Simulation summary

* Mo(CH3)Br3_ads on molybdenum (110): rev-vdW-DF2 (remark: some starts fell apart, so it may be short-lived) largest C-H bond length inside the adsorbate 1.15 angstrom
* Ru(cyclo[CH2CHCHCHCHCH])(cymene) adsorbed on Ru(10-11), cymene: p-cymene: rev-vdW-DF2 largest C-H bond length inside the adsorbate 1.17 angstrom